First-principles data

| compound | system | theory | ionization potential (IP) [eV] |
|---|---|---|---|
| GaS | sheet, -1.2% biaxial strain in its plane | WC | 6.28 |